Computed values

Meep, on r2SCAN+U with the gap of HSE06 predicts that infinite-layer CaCuO2 has a wire-grid extinction ratio at 248 nm of 11.0 dB and a wire-grid transmittance at 248 nm of 59 %.

Meep, on r2SCAN gives Fe3AlC [R-3m] a wire-grid extinction ratio at 248 nm of 32.3 dB and a wire-grid transmittance at 248 nm of 45 %.